Simulation summary

r2SCAN predicts that the nitrogen 1s core state in Ti$_2$ON (space group P4/mmm) (reference: TiN, in space group 225) has a binding energy from the Fermi level of 397.37 eV, a binding energy shift of 0.20 eV, an initial state part of the shift of 0.21 eV and a screening part of the shift of -0.01 eV.
r2SCAN gives the germanium 3d core state in Sc$_5$Ge$_3$ (space group P6$_3$/mcm) (reference: germanium, in space group 227) a binding energy from the Fermi level of 28.20 eV, a binding energy shift of -1.16 eV, an initial state part of the shift of -0.99 eV and a screening part of the shift of -0.17 eV.
r2SCAN gives the palladium 3d core state in D022 TaPd$_3$ (reference: palladium, in space group 225) a binding energy from the Fermi level of 336.62 eV, a binding energy shift of 1.54 eV, an initial state part of the shift of 0.97 eV and a screening part of the shift of 0.56 eV.
r2SCAN predicts that the germanium 3d core state in 312 MAX phase Ti$_3$GeC$_2$ (reference: germanium, in space group 227) has a binding energy from the Fermi level of 28.85 eV, a binding energy shift of -0.51 eV, an initial state part of the shift of -0.16 eV and a screening part of the shift of -0.34 eV.
r2SCAN gives the tellurium 3d core state in Ti$_5$Te$_4$ (space group I4/m) (reference: NiTe2, in space group 164) a binding energy from the Fermi level of 572.91 eV, a binding energy shift of 0.29 eV, an initial state part of the shift of -0.35 eV and a screening part of the shift of 0.65 eV.
r2SCAN predicts that the Y 3d core level of YGe3 (space group Cmcm) (reference: yttrium, in space group 194) has a binding energy from the Fermi level of 155.85 eV, a binding energy shift of 0.05 eV, an initial state part of the shift of -0.29 eV and a screening part of the shift of 0.34 eV.
r2SCAN gives the indium 3d core state in Ti$_2$In$_5$ (space group P4/mbm) (reference: indium, in space group 139) a binding energy from the Fermi level of 443.79 eV, a binding energy shift of -0.11 eV, an initial state part of the shift of -0.04 eV and a screening part of the shift of -0.07 eV.
HSE06 gives the In 3d5/2 core level of La2Ni2In (space group P4/mbm) a binding energy from the Fermi level of 440.77 eV.
r2SCAN predicts that the Nb 3d core level of gamma-Nb4N3 (space group I4/mmm) (reference: niobium, in space group 229) has a binding energy from the Fermi level of 203.82 eV, a binding energy shift of 1.52 eV, an initial state part of the shift of 1.52 eV and a screening part of the shift of 0.01 eV.
HSE06 predicts that the strontium 3d5/2 core state in KHg2-type SrAl$_2$ has a binding energy from the Fermi level of 132.30 eV.
r2SCAN gives the germanium 3d core state in trigonal GST (reference: germanium, in space group 227) a binding energy from the Fermi level of 29.95 eV, a binding energy shift of 0.59 eV, an initial state part of the shift of 0.61 eV and a screening part of the shift of -0.02 eV.
r2SCAN predicts that the cobalt 2p core state in gamma′-TiCo$_3$ (reference: CoTe2, in space group 164) has a binding energy from the Fermi level of 778.11 eV, a binding energy shift of 0.05 eV, an initial state part of the shift of 0.74 eV and a screening part of the shift of -0.69 eV.
r2SCAN predicts that the germanium 3d core state in LaMn$_2$GeP (space group I4mm) (reference: germanium, in space group 227) has a binding energy from the Fermi level of 28.35 eV, a binding energy shift of -1.01 eV, an initial state part of the shift of -0.71 eV and a screening part of the shift of -0.30 eV.
r2SCAN gives the nickel 2p core state in Ca$_2$Ni$_7$ (space group R$\bar{3}$m) (reference: NiAl, in space group 221) a binding energy from the Fermi level of 852.06 eV, a binding energy shift of -0.74 eV, an initial state part of the shift of -0.30 eV and a screening part of the shift of -0.45 eV.
r2SCAN predicts that the aluminum 2p core state in Sc$_6$Pd$_5$Al (space group Cmmm) (reference: aluminium, in space group 225) has a binding energy from the Fermi level of 71.71 eV, a binding energy shift of -0.99 eV, an initial state part of the shift of -0.94 eV and a screening part of the shift of -0.05 eV.
HSE06 predicts that the indium 3d5/2 core state in indium bismuthide (space group P4/nmm) has a binding energy from the Fermi level of 441.37 eV.
r2SCAN predicts that the tungsten 4f core state in ordered W$_{0.75}$Mo$_{0.25}$ (space group P4/mmm) (reference: tungsten, in space group 229) has a binding energy from the Fermi level of 31.36 eV, a binding energy shift of -0.04 eV, an initial state part of the shift of -0.01 eV and a screening part of the shift of -0.03 eV.
r2SCAN gives the tantalum 4f core state in tetragonal TaNi$_3$ (reference: tantalum, in space group 229) a binding energy from the Fermi level of 22.92 eV, a binding energy shift of 1.32 eV, an initial state part of the shift of 1.16 eV and a screening part of the shift of 0.15 eV.
HSE06 predicts that the Zn 2p3/2 core level of La2RuZn (space group P21/m) has a binding energy from the Fermi level of 1018.42 eV.
r2SCAN predicts that the palladium 3d core state in NiPdGe (space group P4/nmm) (reference: palladium, in space group 225) has a binding energy from the Fermi level of 336.83 eV, a binding energy shift of 1.75 eV, an initial state part of the shift of 1.11 eV and a screening part of the shift of 0.63 eV.
r2SCAN predicts that the tin 3d core state in ordered Sn$_{0.75}$Ge$_{0.25}$ (space group P$\bar{4}$m2) (reference: white tin, in space group 141) has a binding energy from the Fermi level of 485.27 eV, a binding energy shift of 0.37 eV, an initial state part of the shift of 0.02 eV and a screening part of the shift of 0.35 eV.
HSE06 gives the Sc 2p3/2 core level of ScB12 (space group Fm-3m) a binding energy from the Fermi level of 398.97 eV.
r2SCAN gives the zirconium 3d core state in Ba$_3$ZrRu$_2$O$_9$ (space group P6$_3$/mmc) (reference: zirconium, in space group 194) a binding energy from the Fermi level of 180.09 eV, a binding energy shift of 1.29 eV, an initial state part of the shift of 0.03 eV and a screening part of the shift of 1.26 eV.
r2SCAN gives the magnesium 2p core state in MgAu$_5$Al (space group P4/mmm) (reference: magnesium, in space group 194) a binding energy from the Fermi level of 50.20 eV, a binding energy shift of 0.70 eV, an initial state part of the shift of 0.15 eV and a screening part of the shift of 0.55 eV.
HSE06 gives the B 1s core level of B13C2 (space group R-3m) a binding energy from the Fermi level of 185.93 eV.
r2SCAN gives the cobalt 2p core state in epsilon-cobalt (space group P4$_1$32) (reference: CoTe2, in space group 164) a binding energy from the Fermi level of 778.48 eV, a binding energy shift of 0.42 eV, an initial state part of the shift of 1.03 eV and a screening part of the shift of -0.61 eV.
r2SCAN predicts that the Fe 2p core level of FeB (space group Cmcm) (reference: LaFePO, in space group 129) has a binding energy from the Fermi level of 707.59 eV, a binding energy shift of 0.79 eV, an initial state part of the shift of 0.92 eV and a screening part of the shift of -0.12 eV.
HSE06 gives the Rh 3d5/2 core level of YRh2Ge2 (space group I4/mmm) a binding energy from the Fermi level of 305.60 eV.
r2SCAN predicts that the nickel 2p core state in ordered NiGe$_{0.75}$Si$_{0.25}$ (space group P2$_1$/m) (reference: NiAl, in space group 221) has a binding energy from the Fermi level of 853.19 eV, a binding energy shift of 0.39 eV, an initial state part of the shift of 0.41 eV and a screening part of the shift of -0.02 eV.
r2SCAN predicts that the iridium 4f core state in Ir$_3$Sn$_7$ (space group Im$\bar{3}$m) (reference: iridium, in space group 225) has a binding energy from the Fermi level of 60.66 eV, a binding energy shift of -0.14 eV, an initial state part of the shift of -0.43 eV and a screening part of the shift of 0.29 eV.
HSE06 gives the platinum 4f7/2 core state in SrPdPtSi$_2$ (space group I$\bar{4}$m2) a binding energy from the Fermi level of 70.78 eV.
r2SCAN gives the Au 4f core level of Au3In2 (space group P-3m1) (reference: gold, in space group 225) a binding energy from the Fermi level of 84.54 eV, a binding energy shift of 0.54 eV, an initial state part of the shift of 0.47 eV and a screening part of the shift of 0.07 eV.